crystal  symmetry  observed  method  remark  heat of formation [eV/atom]
AlHf4GeC2  P-6m2  -  DFT (PBE)  doubtful: it includes the strain energy of another functional's geometry  -0.8
A15 IrNb3  -  -  DFT (PBEsol)  -  -0.4
CsAsF6  R-3  -  DFT (PBEsol)  -  -2.5
In4Ga2PSb5  P3m1  -  PET-OMAD-S (machine-learned potential)  -  -0.1
SnNiMn2  Ama2  -  PET-OMat-S (machine-learned potential)  -  0.0
ZrHf4S2Se8  P-3m1  -  PBE+D3(BJ)  -  -1.4
In2PbO4  Cc  -  r2SCAN meta-GGA  doubtful: it includes the strain energy of another functional's geometry  -1.5
PtGe3Se3Te  P4/mmm  -  DFT (PBEsol)  -  -0.1
Zr2HfS3Se3  P3m1  -  DFT-LDA  doubtful: it includes the strain energy of another functional's geometry  -1.5
Ti5C2N3  R-3m  -  DFT (PBE)  doubtful: it includes the strain energy of another functional's geometry  -1.6
Al2ZnO4 spinel  -  formation enthalpy = -3.0668 eV/atom (298 K)  PBEsol+D3(BJ)  doubtful: it includes the strain energy of another functional's geometry  -2.7
BiSb3S6  R3m  -  r2SCAN+rVV10  doubtful: it includes the strain energy of another functional's geometry  -0.3
AlBi2ScO6  R-3  -  DFT (PBEsol)  -  -2.3
SbAlPAs  R3m  -  r2SCAN meta-GGA  -  -0.1
SnPbBr4  C2/m  -  rev-vdW-DF2  -  -1.1
BaCaS2  R-3m  -  DFT (PBE)  -  -2.1
SiTiN2F2  Cmmm  -  PBE+D3(BJ)  -  -1.6
VLiCs2P2  Ibam  -  DFT (PBE)  -  -0.6
TiCdCu2Te4  I-42m  -  DFT (PBE)  -  -0.3
Mg2PBr  R3m  -  RPBE  doubtful: it includes the strain energy of another functional's geometry  -0.7
Ag2ClBr  P4/nmm  -  PET-MAD-S 1.6 (machine-learned potential)  -  -0.6
GeSn6C  Pm  -  MACE-MPA-0 (machine-learned potential)  -  0.3
Cu3AsP2Cl2  Fmm2  -  PBE+D3  -  -0.1
CuKO  P4/mmm  -  MACE-MPA-0 (machine-learned potential)  -  -1.0
TaBSn2  P3m1  -  r2SCAN meta-GGA  -  0.5
MoRuCN  P3m1  -  DFT (PBEsol)  -  0.0
AlScYN3  P3m1  -  r2SCAN meta-GGA  -  -1.7
Al3GaIn3P7  R3m  -  DFT (PBEsol)  -  -0.4
SnMn4P10  R3m  -  DFT (PBE)  -  0.0
Ga2CS  R3m  -  DFT (PBEsol)  doubtful  -0.1
Ge3SiC2  P3m1  -  DFT-LDA  doubtful: it includes the strain energy of another functional's geometry  0.4
HgMgBr4  P-4m2  -  r2SCAN+D3(BJ)  doubtful: it includes the strain energy of another functional's geometry  -1.3